PET-MAD (a learned potential) gives O hopping along Si⁰-Si¹⁺-O at a Si(111)/SiO2 interface, model E (entry 21: Si-Si 2.38 Å, Si-O-Si 127°) at -1.5% strain a defect formation energy relative to the atom in c-Si of -0.91 eV and a migration energy barrier of 5.27 eV.
BEEF-vdW (Quantum ESPRESSO, free layers: 2, layers: 4) gives O2 on Rh(111), bare an O₂ dissociation barrier of 0.00 eV, an adsorption energy of dissociatively adsorbed O₂ of -3.68 eV and a work function before O₂ adsorption of 5.37 eV.